Calculated properties

When the gas-phase reaction Al(C2H5)2Cl → AlH(C2H5)Cl + C2H4 is calculated with transition-state theory on ωB97M(2)//PBE0-D3(BJ) with Lindemann falloff (remark: the same calculation in ωB97M-V missed its lab check on main-group rates), the log10 k(T, p) in s⁻¹ for T = 300 °C, p = 100 Pa, bath gas N2 is -0.6.
We ran HSE06 on a vacancy of C next to a vacancy of C in 4H-SiC (space group P63mc) (4H polytype, charge +1, spin 1/2, on the hexagonal site of C and the quasi-cubic site of C, about Cs symmetry, nucleus: Si with 2 C at 2.02 to 2.03 Å and 3 Si at 2.38 to 2.64 Å, 2.62 Å from the atom with the most spin) and found that its Voronoi atomic spin population ρ is 0.098 electrons, its local s-channel spin population (PAW-sphere projection) is -0.011 electrons, its p-orbital spin population in the atom's PAW sphere is 0.001 electrons and its d-projected spin magnetization within the atom's PAW sphere is 0.029 electrons.
When CH3C(C)CCH3(ads) → CH3C(C)CCH2(ads) + H(ads) on the Ru(0001) surface is calculated with RPBE//rev-vdW-DF2, the energy barrier for the surface reaction from the adsorbed initial state is 0.42 eV.
When a Mg substitutional on Rh in RhAl (space group #221) is calculated with PBEsol + defect scattering theory (remark: not checked against measurements), the residual resistivity increase per at.% of defects, dilute limit is 7.76 μΩ cm per at.%.
We ran r²SCAN with semicore states on an O atom (bonded to 1 In and 3 Zn at 1.96 to 2.12 Å) in In-Zn-O in the amorphous phase (In:Zn at. ratio 1:3) (pristine, quenched model 1) (remark: such values missed their lab check; a learned potential made the glass) and found that its ¹⁷O C_Q is 1.22 MHz.
We ran HSE06 on interstitial N2 in a-In2O3 (site next to a void, relaxing at q = 0 to an N2 molecule with no N–metal bonds, Fermi level at the CBM, referenced to gas-phase N2) (remark: a learned potential made the glass; not checked against measurements; without dispersion; one site in one model) and found that its defect formation energy E^f[X^q] for q = 0 is 1.11 eV.
We ran PBEsol on the band of the antisymmetric stretch of H bonded to two Ga (mixed with the symmetric stretch of H bonded to two Ga; one mode per cell) at the reacting site after the step H2(g) → H* + H* (at an adatom and the nearest rest atom (bare Ga and bare Ga)) on clean GaN(0001)-2×2 with Ga adatoms (lateral cell size 1.0 nm²) (remark: not checked against measurements; the product may have lower forms; rough, from few k-points) and found that its absolute IR intensity A per cell (E ∥ surface, both directions summed) is 590 km/mol.
We ran RPBE//rev-vdW-DF2 on the loss of one I atom from adsorbed IrI2 to the Al/Ir-terminated IrAl(110) surface, leaving IrI* and I* and found that its energy barrier for the surface reaction from the adsorbed initial state is 0.67 eV.
We ran ωB97M-V//PBE0-D3(BJ) on the gas-phase reaction InMe2(CH2Ph) → InMe2 + CH2Ph (remark: not checked against measurements) and found that its bond dissociation enthalpy, ΔH_298 is 220.2 kJ mol⁻¹, its ΔG_rxn at 298 K and 1 bar is 167 kJ mol⁻¹, its ΔG_rxn at 500 K and 1 bar is 128 kJ mol⁻¹ and its ΔG_rxn at 700 K and 1 bar is 88 kJ mol⁻¹.
When rutile TiO2 with 1 La_Ti and 1 H_i per 16-f.u. cell (most stable arrangement identified, P1 cell fully relaxed at 0 GPa) is calculated with r²SCAN+rVV10 (remark: not checked against measurements; the rutile cell is partly reconstructed; the rutile cell can't hold a distortion that may lower it), the effective coordination number of La is 6.1, the max. La displacement from ideal site is 0.36 Å, the max. O displacement from ideal site is 0.53 Å, the avg. bond distance for H is 0.983 Å, the shortest H bond length is 0.983 Å and the effective coordination number of H is 1.
When a freestanding 0.73-nm-diameter nanowire oriented along the [100] direction of Co (space group #225) (14-atom repeat unit) is calculated with r²SCAN on rescaled PBEsol geometries (remark: not checked against measurements), the excess energy with respect to bulk at 0 K is 1.031 eV per atom and the effective surface energy γ_eff at 0 K (excess energy per nominal area) is 2.83 J m-2.
When a N substitutional on O in InGaZnO4 (space group #10) (cation-ordered structure, O site coordinated by 2 Ga + 2 Zn, average distance 2.03 Å, total magnetic moment 2 μB for q = +1 and 1 μB for q = 0, metastable configuration for q = +1) is calculated with HISS (remark: one charge is never the lowest (negative U); such values missed their lab check), the vertical emission energy for radiative electron capture at charge state +1 is 1.96 eV and the vertical photoionisation energy for hole release from charge state +1 is 2.08 eV.
When a Si dangling bond (backed by two Si and one Ge, a centre of the Pb family) near the interface of SiO2 on Si0.5Ge0.5(001) pseudomorphic to Si (0.9 Å into the Si0.5Ge0.5 from interface 1, total charge +1, reaction: Si-H + H on an anion → bare Si + H2) is calculated with r2SCAN (remark: one path at one site in one model; a lower spin state wasn't relaxed; the same calculation in HSE06 missed its lab check), the reverse activation energy is 0.41 eV.
When an As DB with one Al, one Ga and one In back bond near the Al2O3/As-terminated In0.5Ga0.5As(001) interface (1.1 Å into the In0.5Ga0.5As from interface 1, the upper As-terminated (001) face of In0.5Ga0.5As against Al2O3, total charge -1, reaction: As-H + H in a bond of the channel → bare As + H2) is calculated with HSE06 (remark: one path at one site in one model; the bonds that change differ from those named; the H2 is bound to the site; not checked against measurements), the activation energy of the forward reaction is 1.15 eV.
We ran CCSD(T)//ωB97X-D3(BJ) on the gas-phase dissociation AsH2(OEt) → AsH2 + OEt (remark: not checked against measurements; a structure keeps a stray imaginary mode) and found that its bond dissociation energy (BDE) at 0 K is 2.88 eV.
When a Nb substitutional on Ge in zinc-blende Ge0.5Si0.5 (space group #216) (ordered supercell, defect charge +1, Nb displaced from the lattice site after relaxation, defect density 1e20 cm^-3, excluding scattering by free carriers) is calculated with HSE06 (partly with r²SCAN force constants) + T-matrix and Boltzmann transport (remark: the same calculation in r2SCAN missed its lab check on dopants that give free carriers; from a small supercell, whose images affect the defect strongly; the real, disordered material conducts heat much less well), the mean inverse phonon lifetime at 0.5 THz from the defect mass difference alone is 0.00075 ns⁻¹, the mean inverse phonon lifetime at 1 THz from the defect mass difference alone is 0.013 ns⁻¹, the mean inverse phonon lifetime at 1.5 THz from the defect mass difference alone is 0.084 ns⁻¹, the mean inverse phonon lifetime at 2 THz from the defect mass difference alone is 0.42 ns⁻¹, the mean inverse phonon lifetime at 3 THz from the defect mass difference alone is 6.7 ns⁻¹ and the mean inverse phonon lifetime at 4 THz from the defect mass difference alone is 5.6 ns⁻¹.